{"compound": "ZrTiGe₂", "space_group": "Amm2", "system": "(0 1 0) face, 5.8 Å thick", "method": "DFT (PBEsol)", "density of states within about 0.2 eV of the Fermi level [states/eV per atom]": 0.867}
{"compound": "FeCoNi₂", "space_group": "Pmmm", "system": "(1 1 0) face, 4.0 Å thick", "method": "DFT (PBEsol)", "density of states within about 0.2 eV of the Fermi level [states/eV per atom]": 1.056, "spin polarisation near the Fermi level [%]": -62.61, "largest spin moment on one atom [μB]": 2.764}
{"compound": "CuAl2-type CrSb₂", "system": "(1 0 1) face, 6.5 Å thick", "method": "DFT-LDA", "density of states within about 0.2 eV of the Fermi level [states/eV per atom]": 0.861, "spin polarisation near the Fermi level [%]": 20.04, "largest spin moment on one atom [μB]": 2.800}
{"compound": "HfReS₂Te₂", "space_group": "Imm2", "system": "(1 1 0) face, 15.8 Å thick", "method": "DFT (PBE)", "density of states within about 0.2 eV of the Fermi level [states/eV per atom]": 0.345}
{"compound": "TiSi", "system": "(010) thin film, thickness ≈ 13 Å, Ta substituted for the outermost Ti", "method": "DFT (PBE)", "density of states within about 0.2 eV of the Fermi level [states/eV per atom]": 0.691}
{"compound": "MoPt2-type VPt₂", "system": "(0 0 1) face, 12.6 Å thick", "method": "DFT (PBE)", "density of states within about 0.2 eV of the Fermi level [states/eV per atom]": 1.175}
{"compound": "PdNiSi2", "space_group": "Pmn21", "system": "(100) surface, 6.8 Å film", "method": "DFT (PBE)", "remark": "doubtful", "density of states within about 0.2 eV of the Fermi level [states/eV per atom]": 0.440}
{"compound": "C16 Zr₂Ni", "space_group": "I4/mcm", "system": "(1 0 1) face, 10.2 Å thick", "method": "DFT-LDA", "density of states within about 0.2 eV of the Fermi level [states/eV per atom]": 1.216}
{"compound": "α-Ga", "system": "(0 1 0) face, 3.9 Å thick", "method": "PBE+rVV10L", "remark": "doubtful", "density of states within about 0.2 eV of the Fermi level [states/eV per atom]": 0.372}
{"compound": "TiHfCN", "space_group": "R3m", "system": "(112̄0) face, 9.5 Å thick", "method": "r2SCAN meta-GGA", "density of states within about 0.2 eV of the Fermi level [states/eV per atom]": 0.377}
{"compound": "TaWS₄", "space_group": "Cm", "method": "PBE+D3(BJ)", "density of states within about 0.2 eV of the Fermi level [states/eV per atom]": 0.410}
{"compound": "rutile-type RuO₂", "method": "WC", "density of states within about 0.2 eV of the Fermi level [states/eV per atom]": 0.581}
{"compound": "LaAgAl₃", "space_group": "I4mm", "system": "(1 0 0) face, 8.7 Å thick", "method": "DFT (PBE)", "density of states within about 0.2 eV of the Fermi level [states/eV per atom]": 0.627}
{"compound": "InAlBi₂", "space_group": "R3̄m", "system": "(112̄0) face, 8.5 Å thick", "method": "DFT-LDA", "density of states within about 0.2 eV of the Fermi level [states/eV per atom]": 0.581}
{"compound": "Mn₂CdSi", "space_group": "P4/mmm", "system": "(1 1 0) face, 3.9 Å thick", "method": "DFT (PBEsol)", "density of states within about 0.2 eV of the Fermi level [states/eV per atom]": 0.840, "spin polarisation near the Fermi level [%]": -31.72, "largest spin moment on one atom [μB]": 2.942}
{"compound": "MgAg2Al", "space_group": "Fm-3m", "system": "(110) surface, 6.9 Å film", "method": "DFT (PBEsol)", "density of states within about 0.2 eV of the Fermi level [states/eV per atom]": 0.355}
{"compound": "ScCo2Si2", "space_group": "I4/mmm", "system": "(100) surface, 7.5 Å film", "method": "DFT-LDA", "density of states within about 0.2 eV of the Fermi level [states/eV per atom]": 0.683}
{"compound": "Ca6AuMg", "space_group": "C2/m", "system": "(100) surface, 11.8 Å film", "method": "DFT (PBEsol)", "density of states within about 0.2 eV of the Fermi level [states/eV per atom]": 1.023}
{"compound": "W₃Ge₂Si₄", "space_group": "C2/m", "system": "(1 0 0) face, 11.9 Å thick", "method": "r2SCAN+SOC", "density of states within about 0.2 eV of the Fermi level [states/eV per atom]": 0.325}
{"compound": "Ta2MoCo", "space_group": "Fm-3m", "system": "(110) surface, 8.9 Å film", "method": "DFT (PBE)", "density of states within about 0.2 eV of the Fermi level [states/eV per atom]": 0.850, "spin polarisation near the Fermi level [%]": 7.20, "largest spin moment on one atom [μB]": 0.995}
{"compound": "orthorhombic PtSi", "space_group": "Pnma", "system": "(100) surface, 11.2 Å film", "method": "DFT (PBE)", "density of states within about 0.2 eV of the Fermi level [states/eV per atom]": 0.281}
{"compound": "TiMo", "system": "(010) film, about 12 Å thick ({110} on the underlying cubic axes)", "method": "DFT (PBEsol)", "density of states within about 0.2 eV of the Fermi level [states/eV per atom]": 1.230}
{"compound": "Ru₂PtNi", "space_group": "Pmmm", "system": "(1 1 0) face, 8.7 Å thick", "method": "r2SCAN meta-GGA", "density of states within about 0.2 eV of the Fermi level [states/eV per atom]": 1.477}
{"compound": "PtCu₂", "space_group": "Immm", "system": "(1 1 0) face, 10.9 Å thick", "method": "r2SCAN meta-GGA", "density of states within about 0.2 eV of the Fermi level [states/eV per atom]": 0.378}
{"compound": "MnP-type NiSi", "space_group": "Pnma", "system": "(100) surface, 5.0 Å film", "method": "DFT (PBEsol)", "density of states within about 0.2 eV of the Fermi level [states/eV per atom]": 0.719}
{"compound": "Ga2NP", "space_group": "R3m", "method": "MS2", "density of states within about 0.2 eV of the Fermi level [states/eV per atom]": 0.062}
{"compound": "PtSeTe", "space_group": "P3m1", "system": "(11-20) surface, 9.8 Å film", "method": "rev-vdW-DF2", "density of states within about 0.2 eV of the Fermi level [states/eV per atom]": 0.292}
{"compound": "Pt₂STe", "space_group": "R3m", "system": "freestanding sheet, 1L nanosheet", "method": "DFT-LDA", "density of states within about 0.2 eV of the Fermi level [states/eV per atom]": 0.545}
{"compound": "gamma TiAl", "system": "(1 1 0) face, 16.0 Å thick", "method": "DFT (PBEsol)", "density of states within about 0.2 eV of the Fermi level [states/eV per atom]": 1.006}
{"compound": "LaAlGe", "space_group": "I4₁md", "system": "(1 1 0) face, 6.0 Å thick", "method": "DFT (PBE)", "density of states within about 0.2 eV of the Fermi level [states/eV per atom]": 0.370}
{"compound": "HFeSe₂", "space_group": "Pnnm", "method": "DFT (PBE)", "remark": "doubtful", "density of states within about 0.2 eV of the Fermi level [states/eV per atom]": 0.400, "spin polarisation near the Fermi level [%]": -1.20}
{"compound": "Ti₂NbCN₂", "space_group": "P3̄m1", "system": "(101̄0) face, 5.3 Å thick", "method": "DFT (PBEsol)", "density of states within about 0.2 eV of the Fermi level [states/eV per atom]": 0.793}